Computed values

* Fe3Co3Zn2C2 (space group No. 99), -2% isotropic strain within the (001) plane: SevenNet-l3i5 (machine-learned potential) energy difference ΔE with respect to the unstrained lattice 8.520 meV atom⁻¹, direction-averaged in-plane stress σip (positive for tension) -6.673 GPa
* Ga3As2Sb (space group No. 44), (001) in-plane biaxial strain of +1.5%, no out-of-plane cell relaxation: PET-OMat-S (machine-learned potential) energy difference ΔE with respect to the unstrained lattice 4.271 meV atom⁻¹, direction-averaged in-plane stress σip (positive for tension) 1.714 GPa
* HgZn3S2Te2 (space group P3m1), -1.5% biaxial strain in the (0001) plane, other dimensions held: PET-OMAD-S (machine-learned potential) energy difference ΔE with respect to the unstrained lattice 4.111 meV atom⁻¹, direction-averaged in-plane stress σip (positive for tension) -1.832 GPa
* NaLi2Bi3S6 (space group No. 12), -1.5% isotropic strain within the (010) plane: DFT (r2SCAN) energy difference ΔE with respect to the unstrained lattice 2.896 meV atom⁻¹, direction-averaged in-plane stress σip (positive for tension) -1.417 GPa
* Zn2SSe (space group No. 156), (0001) in-plane biaxial strain of +2.4%, no out-of-plane cell relaxation: DFT (LDA) energy difference ΔE with respect to the unstrained lattice 12.90 meV atom⁻¹, direction-averaged in-plane stress σip (positive for tension) 4.008 GPa
* C14 TiMn2, -1.2% isotropic strain within the (0001) plane: MACE-MPA-0 (machine-learned potential) energy difference ΔE with respect to the unstrained lattice 3.338 meV atom⁻¹, direction-averaged in-plane stress σip (positive for tension) -3.604 GPa
* 4H-silicon (space group No. 194), +3% isotropic strain within the (11-20) plane: CHGNet 0.3.0 (machine-learned potential) energy difference ΔE with respect to the unstrained lattice 9.940 meV atom⁻¹, direction-averaged in-plane stress σip (positive for tension) 2.063 GPa
* MgZnO2 (space group No. 166), -0.8% isotropic strain within the (0001) plane: DFT (LDA) energy difference ΔE with respect to the unstrained lattice 1.425 meV atom⁻¹, direction-averaged in-plane stress σip (positive for tension) -3.080 GPa
* manganese telluride (space group No. 63), +2.4% strain along [010], no Poisson relaxation: MACE-MPA-0 (machine-learned potential) (remark: doubtful: it relaxed to a cell whose proportions differ from the given one's by over 8%) energy difference ΔE with respect to the unstrained lattice 2.856 meV atom⁻¹, uniaxial stress (+ tensile, − compressive) 1.570 GPa
* ZrWGe4 (space group No. 3), +1.5% isotropic strain within the (001) plane: PET-MAD-S 1.6 (machine-learned potential) energy difference ΔE with respect to the unstrained lattice 6.948 meV atom⁻¹, direction-averaged in-plane stress σip (positive for tension) 4.375 GPa
* InAlSb2 (space group No. 122), +2% isotropic strain within the (001) plane: DFT (PBEsol) energy difference ΔE with respect to the unstrained lattice 5.205 meV atom⁻¹, direction-averaged in-plane stress σip (positive for tension) 1.287 GPa
* WCrO6 (space group P4/mmm), -2% biaxial strain in the (001) plane: MACE-MPA-0 (machine-learned potential) energy difference ΔE with respect to the unstrained lattice 12.77 meV atom⁻¹, direction-averaged in-plane stress σip (positive for tension) -8.410 GPa
* Ag3Ni2In (space group P-6m2), -1% biaxial strain in the (0001) plane: DFT (r2SCAN) (remark: doubtful) energy difference ΔE with respect to the unstrained lattice 1.862 meV atom⁻¹
* Ga3PO7 (space group R3m), +1% biaxial strain in the (0001) plane: PET-OMAD-S (machine-learned potential) energy difference ΔE with respect to the unstrained lattice 1.616 meV atom⁻¹, direction-averaged in-plane stress σip (positive for tension) 2.267 GPa
* Pb2ZrSnO6 (space group No. 107), (001) in-plane biaxial strain of +1%, no out-of-plane cell relaxation: DFT (PBE) energy difference ΔE with respect to the unstrained lattice 2.319 meV atom⁻¹, direction-averaged in-plane stress σip (positive for tension) 2.884 GPa
* sodium bismuth sulfide (space group No. 166), (0001) in-plane biaxial strain of +1.6%, no out-of-plane cell relaxation: PET-MAD-S 1.6 (machine-learned potential) energy difference ΔE with respect to the unstrained lattice 4.339 meV atom⁻¹, direction-averaged in-plane stress σip (positive for tension) 1.752 GPa
* 4H-silicon carbide (space group No. 186), +4.5% isotropic strain within the (0001) plane: DFT (LDA) energy difference ΔE with respect to the unstrained lattice 72.08 meV atom⁻¹, direction-averaged in-plane stress σip (positive for tension) 23.29 GPa
* MgEu (space group No. 221), uniaxial strain ε = -2% along [001]: PET-OMat-S (machine-learned potential) energy difference ΔE with respect to the unstrained lattice 0.620 meV atom⁻¹, uniaxial stress (+ tensile, − compressive) -0.318 GPa
* In3GaN4 (space group No. 215), (001) in-plane biaxial strain of +1.5%, no out-of-plane cell relaxation: PET-OMat-S+D3(BJ) (machine-learned potential) energy difference ΔE with respect to the unstrained lattice 5.869 meV atom⁻¹, direction-averaged in-plane stress σip (positive for tension) 4.163 GPa
* In2GaAs3 (space group No. 44), -1% isotropic strain within the (001) plane: PBE+D3(BJ) energy difference ΔE with respect to the unstrained lattice 1.402 meV atom⁻¹, direction-averaged in-plane stress σip (positive for tension) -0.836 GPa
* copper gallium sulfide (space group No. 156), -3% isotropic strain within the (0001) plane: DFT (PBEsol) energy difference ΔE with respect to the unstrained lattice 18.08 meV atom⁻¹
* Mo4S7Se (space group No. 156), -4.5% isotropic strain within the (0001) plane: SevenNet-l3i5+D3(BJ) (machine-learned potential) energy difference ΔE with respect to the unstrained lattice 67.54 meV atom⁻¹, direction-averaged in-plane stress σip (positive for tension) -14.64 GPa
* V3Co4NiSi4 (space group No. 6), -1.6% isotropic strain within the (001) plane: PET-OMat-S (machine-learned potential) energy difference ΔE with respect to the unstrained lattice 5.765 meV atom⁻¹, direction-averaged in-plane stress σip (positive for tension) -4.940 GPa
* Cu2CdSnO4 (space group No. 12), (001) in-plane biaxial strain of +1.5%, no out-of-plane cell relaxation: MACE-MPA-0 (machine-learned potential) energy difference ΔE with respect to the unstrained lattice 5.353 meV atom⁻¹, direction-averaged in-plane stress σip (positive for tension) 3.765 GPa
* nitratine (sodium nitrate), +1.5% isotropic strain within the (0001) plane: DFT (PBEsol) energy difference ΔE with respect to the unstrained lattice 0.793 meV atom⁻¹, direction-averaged in-plane stress σip (positive for tension) 0.925 GPa
* Sr2TiNbO6 (space group No. 123), +0.5% isotropic strain within the (001) plane: SevenNet-0 (machine-learned potential) energy difference ΔE with respect to the unstrained lattice 0.649 meV atom⁻¹, direction-averaged in-plane stress σip (positive for tension) 1.572 GPa
* In5GaAlN7 (space group R3m), +1.2% biaxial strain in the (0001) plane: DFT (PBE) energy difference ΔE with respect to the unstrained lattice 3.408 meV atom⁻¹, direction-averaged in-plane stress σip (positive for tension) 3.104 GPa
* CoCuAl2 (space group Cmme), +1.5% biaxial strain in the (001) plane: PET-OMAD-S (machine-learned potential) energy difference ΔE with respect to the unstrained lattice 5.841 meV atom⁻¹, direction-averaged in-plane stress σip (positive for tension) 4.957 GPa
* tetragonal BaTiO3 (space group P4mm), +1.2% uniaxial strain along [110]: SevenNet-l3i5 (machine-learned potential) energy difference ΔE with respect to the unstrained lattice 1.321 meV atom⁻¹, uniaxial stress (+ tensile, − compressive) 2.628 GPa
* SnSiO4 (space group No. 65), -1% isotropic strain within the (010) plane: rigid-ion Morse (force field) energy difference ΔE with respect to the unstrained lattice 4.485 meV atom⁻¹, direction-averaged in-plane stress σip (positive for tension) -7.269 GPa
* chalcopyrite copper gallium telluride (space group No. 122), +1.6% isotropic strain within the (001) plane: r2SCAN+D3(BJ)-ATM energy difference ΔE with respect to the unstrained lattice 3.063 meV atom⁻¹, direction-averaged in-plane stress σip (positive for tension) 1.141 GPa
* CdZnSSe (space group No. 156), uniaxial strain ε = -1.6% along [0001]: DFT (r2SCAN) energy difference ΔE with respect to the unstrained lattice 1.890 meV atom⁻¹, uniaxial stress (+ tensile, − compressive) -1.499 GPa